Simulation summary

Q: What does r²SCAN give for the (100) surface of Fe2Pt3 (Fdd2) (6.9 Å film)?
A: The average nearest-neighbor distance is 2.562 Å, the slab thickness between the outermost nuclei is 4.556 Å and the minimum distance between any two atoms is 2.534 Å.

Task: estimate the r²SCAN result for the (010) face of Mo3CoNi2Si3 (Imm2, No. 44) (film 8.1 angstroms in thickness).
Answer: average nearest-neighbor distance 2.345 Å, slab thickness between the outermost nuclei 6.674 Å and minimum distance between any two atoms 2.249 Å

Task: estimate the r²SCAN result for the (110) face of HfZr4Zn (P4/mmm, No. 123) (film 6.6 angstroms in thickness).
Answer: average nearest-neighbor distance 2.929 Å, slab thickness between the outermost nuclei 4.819 Å and minimum distance between any two atoms 2.791 Å

Q: What does r²SCAN give for the (100) face of BeZnSn2As4 (I-42m, No. 121) (film 5.8 angstroms in thickness)?
A: The average nearest-neighbor distance is 2.403 Å, the slab thickness between the outermost nuclei is 4.573 Å and the minimum distance between any two atoms is 2.256 Å.

Task: estimate the r²SCAN result for the (100) face of LaRh2P2 (P4/nmm, No. 129) (film 6.2 angstroms in thickness).
Answer: average nearest-neighbor distance 2.467 Å, slab thickness between the outermost nuclei 4.563 Å and minimum distance between any two atoms 2.278 Å

Task: estimate the r²SCAN result for the (110) surface of La5Ag3 (P4/mmm) (5.3 Å film).
Answer: average nearest-neighbor distance 3.059 Å, slab thickness between the outermost nuclei 2.653 Å and minimum distance between any two atoms 3.024 Å

Task: estimate the GGA-PBEsol result for a (001) slab of Ti4Nb2Mo (thickness ≈ 12 Å, indexed as {11-20} in the underlying hexagonal cell, V substituted for the outermost Nb).
Answer: average nearest-neighbor distance 2.551 Å, height difference Δz between the highest and lowest atoms 10.29 Å and substituent–host nearest-neighbor distance in the film 2.377 Å

Task: estimate the HSE result for the (001) face of YAgSnTe3 (P2_1/m, No. 11) (film 9.4 angstroms in thickness).
Answer: average nearest-neighbor distance 2.955 Å, slab thickness between the outermost nuclei 7.291 Å and minimum distance between any two atoms 2.781 Å

Task: estimate the r²SCAN result for the (010) face of Y3Ni2Si2 (Immm, No. 71) (film 10.1 angstroms in thickness).
Answer: average nearest-neighbor distance 2.529 Å, slab thickness between the outermost nuclei 8.194 Å and minimum distance between any two atoms 2.264 Å

Task: estimate the HSE06+D3 result for a 2D slab of 16H polytype of CdI2 (P6_3mc, No. 186) (3-layer).
Answer: average nearest-neighbor distance 3.002 Å, height difference Δz between the highest and lowest atoms 17.51 Å and average spacing between adjacent layers 7.048 Å

Q: What does r²SCAN give for the (11-20) surface of ZrCuGa (P-6m2) (8.3 Å film)?
A: The average nearest-neighbor distance is 2.551 Å, the slab thickness between the outermost nuclei is 6.598 Å and the minimum distance between any two atoms is 2.378 Å.

Q: What does r²SCAN give for the (11-20) face of HfTiN (P3m1, No. 156) (film 6.2 angstroms in thickness)?
A: The average nearest-neighbor distance is 2.035 Å, the slab thickness between the outermost nuclei is 4.707 Å and the minimum distance between any two atoms is 1.933 Å.

Task: estimate the HSE result for the (11-20) face of In3GaPAs3 (P3m1, No. 156) (film 6.3 angstroms in thickness).
Answer: average nearest-neighbor distance 2.523 Å, slab thickness between the outermost nuclei 4.806 Å and minimum distance between any two atoms 2.416 Å

Task: estimate the r²SCAN result for the (010) surface of Sc4FeBi (C2/c) (12.4 Å film).
Answer: average nearest-neighbor distance 2.652 Å, slab thickness between the outermost nuclei 9.985 Å and minimum distance between any two atoms 2.481 Å

Task: estimate the r²SCAN result for the (010) face of NbFeGe (Pnma, No. 62) (film 7.6 angstroms in thickness).
Answer: average nearest-neighbor distance 2.454 Å, slab thickness between the outermost nuclei 6.383 Å and minimum distance between any two atoms 2.338 Å

Task: estimate the r²SCAN result for the (100) face of Ca6AuZn5 (Cmmm, No. 65) (film 7.7 angstroms in thickness).
Answer: average nearest-neighbor distance 3.057 Å, slab thickness between the outermost nuclei 5.191 Å and minimum distance between any two atoms 2.939 Å

Q: What does r²SCAN give for the (010) face of LaNi2Zn5 (Immm, No. 71) (film 3.6 angstroms in thickness)?
A: The average nearest-neighbor distance is 2.515 Å, the slab thickness between the outermost nuclei is 2.486 Å and the minimum distance between any two atoms is 2.438 Å.

Task: estimate the r²SCAN result for the (311) face of L12 Fe3Ga (film 4.3 angstroms in thickness).
Answer: average nearest-neighbor distance 2.433 Å, slab thickness between the outermost nuclei 3.795 Å and minimum distance between any two atoms 2.380 Å

Task: estimate the HSE result for the (11-20) face of ScInS2 (P6_3/mmc, No. 194) (film 7.3 angstroms in thickness).
Answer: average nearest-neighbor distance 2.582 Å, slab thickness between the outermost nuclei 6.538 Å and minimum distance between any two atoms 2.409 Å

Task: estimate the GGA-PBEsol result for the (10-10) face of ScTiNi (P-62m, No. 189) (film 14.5 angstroms in thickness).
Answer: average nearest-neighbor distance 2.428 Å, slab thickness between the outermost nuclei 13.29 Å and minimum distance between any two atoms 2.236 Å

Task: estimate the HSE result for the (110) face of CsIF (I4/mmm, No. 139) (film 9.3 angstroms in thickness).
Answer: average nearest-neighbor distance 2.721 Å, slab thickness between the outermost nuclei 6.729 Å and minimum distance between any two atoms 2.610 Å

Q: What does r²SCAN give for the (110) face of Pd3CuIn2 (P4/mmm, No. 123) (film 4.6 angstroms in thickness)?
A: The average nearest-neighbor distance is 2.655 Å, the slab thickness between the outermost nuclei is 2.745 Å and the minimum distance between any two atoms is 2.534 Å.

Task: estimate the GGA-PBEsol result for a (100) film of Ir2CoZn (about 9 Å thick, with Mn for the outermost Co) (remark: doubtful).
Answer: average nearest-neighbor distance 2.572 Å, height difference Δz between the highest and lowest atoms 7.659 Å and substituent–host nearest-neighbor distance in the film 2.558 Å

Task: estimate the r²SCAN result for the (11-20) face of PbSnPo2 (R-3m, No. 166) (film 4.6 angstroms in thickness).
Answer: average nearest-neighbor distance 3.058 Å, slab thickness between the outermost nuclei 2.541 Å and minimum distance between any two atoms 3.033 Å